DFT results

Q: What does PBEsol give for Mg replacing Al in AlCu [C2/m] (Al(4i) site with d$_{NN}$ = 2.43 Å (to Cu), cell angle β = 125°) (remark: not checked against measurements)?
A: The relative formation energy of Mg (most stable site = 0) under extreme Cu-rich conditions, at which a native defect forms at no energy cost is 0.00 eV, the relative formation energy of Mg (most stable site = 0) under extreme Al-rich conditions, at which a native defect forms at no energy cost is 0.00 eV and the ΔE$_{f}$ relative to the most stable Mg site (midpoint chemical potentials) is 0.00 eV.

Task: estimate the RPBE result for Mg replacing Ti in titanium trialuminide (Al$_{3}$Ti) [I4/mmm] (Al3Ti-type structure) (remark: not checked against measurements).
Answer: relative formation energy of Mg (most stable site = 0) under extreme Al-rich conditions, at which a native defect forms at no energy cost 0.00 eV, relative formation energy of Mg (most stable site = 0) under extreme Ti-rich conditions, at which a native defect forms at no energy cost 1.27 eV and ΔE$_{f}$ relative to the most stable Mg site (midpoint chemical potentials) 0.07 eV

Q: What does r²SCAN give for Mg replacing Sc in scandium trialuminide (Al$_{3}$Sc) [Pm-3m] (remark: not checked against measurements)?
A: The relative formation energy of Mg (most stable site = 0) under extreme Al-rich conditions, at which a native defect forms at no energy cost is 0.00 eV, the relative formation energy of Mg (most stable site = 0) under extreme Sc-rich conditions, at which a native defect forms at no energy cost is 2.65 eV and the ΔE$_{f}$ relative to the most stable Mg site (midpoint chemical potentials) is 0.92 eV.

Task: estimate the r²SCAN result for Mg replacing Ru in ruthenium aluminide (RuAl) [Pm-3m] (remark: not checked against measurements).
Answer: relative formation energy of Mg (most stable site = 0) under extreme Ru-rich conditions, at which a native defect forms at no energy cost 0.69 eV, relative formation energy of Mg (most stable site = 0) under extreme Al-rich conditions, at which a native defect forms at no energy cost 0.00 eV and ΔE$_{f}$ relative to the most stable Mg site (midpoint chemical potentials) 0.00 eV

Task: estimate the RPBE result for Mg replacing Si in titanium disilicide (TiSi$_{2}$) [Fddd] (a shortest, b intermediate, c longest) (remark: not checked against measurements).
Answer: relative formation energy of Mg (most stable site = 0) under extreme Ti-rich conditions, at which a native defect forms at no energy cost 0.00 eV, relative formation energy of Mg (most stable site = 0) under extreme Si-rich conditions, at which a native defect forms at no energy cost 2.95 eV and ΔE$_{f}$ relative to the most stable Mg site (midpoint chemical potentials) 0.43 eV

Q: What does r²SCAN give for Mg replacing Al in niobium trialuminide (Al$_{3}$Nb) [I4/mmm] (D0_22-ordered, aluminum site at Wyckoff 2b) (remark: not checked against measurements)?
A: The relative formation energy of Mg (most stable site = 0) under extreme Al-rich conditions, at which a native defect forms at no energy cost is 1.22 eV, the relative formation energy of Mg (most stable site = 0) under extreme Nb-rich conditions, at which a native defect forms at no energy cost is 0.00 eV and the ΔE$_{f}$ relative to the most stable Mg site (midpoint chemical potentials) is 0.00 eV.

Q: What does RPBE give for a Mg interstitial in cobalt disilicide (CoSi$_{2}$) [Fm-3m] (remark: not checked against measurements)?
A: The relative formation energy of Mg (most stable site = 0) under extreme Co-rich conditions, at which a native defect forms at no energy cost is 0.37 eV, the relative formation energy of Mg (most stable site = 0) under extreme Si-rich conditions, at which a native defect forms at no energy cost is 0.00 eV and the ΔE$_{f}$ relative to the most stable Mg site (midpoint chemical potentials) is 0.14 eV.

Q: What does PBEsol give for Mg on Ni's site in NiAl [Pm-3m] (remark: not checked against measurements)?
A: The relative formation energy of Mg (most stable site = 0) under extreme Ni-rich conditions, at which a native defect forms at no energy cost is 2.24 eV, the relative formation energy of Mg (most stable site = 0) under extreme Al-rich conditions, at which a native defect forms at no energy cost is 0.25 eV and the ΔE$_{f}$ relative to the most stable Mg site (midpoint chemical potentials) is 1.25 eV.

Task: estimate the r²SCAN result for Mg replacing Al in Al$_{3}$Ni$_{2}$ [P-3m1] (Al site with multiplicity 1 and Wyckoff letter a) (remark: not checked against measurements).
Answer: relative formation energy of Mg (most stable site = 0) under extreme Ni-rich conditions, at which a native defect forms at no energy cost 0.08 eV, relative formation energy of Mg (most stable site = 0) under extreme Al-rich conditions, at which a native defect forms at no energy cost 0.48 eV and ΔE$_{f}$ relative to the most stable Mg site (midpoint chemical potentials) 0.16 eV

Task: estimate the r²SCAN result for Mg replacing Al in copper dialuminide (CuAl$_{2}$) [I4/mcm] (remark: not checked against measurements).
Answer: relative formation energy of Mg (most stable site = 0) under extreme Cu-rich conditions, at which a native defect forms at no energy cost 0.00 eV, relative formation energy of Mg (most stable site = 0) under extreme Al-rich conditions, at which a native defect forms at no energy cost 0.00 eV and ΔE$_{f}$ relative to the most stable Mg site (midpoint chemical potentials) 0.00 eV

Q: What does PBEsol give for Mg replacing Ir in AlIr [Pm-3m] (remark: not checked against measurements)?
A: The relative formation energy of Mg (most stable site = 0) under extreme Ir-rich conditions, at which a native defect forms at no energy cost is 2.57 eV, the relative formation energy of Mg (most stable site = 0) under extreme Al-rich conditions, at which a native defect forms at no energy cost is 2.24 eV and the ΔE$_{f}$ relative to the most stable Mg site (midpoint chemical potentials) is 2.40 eV.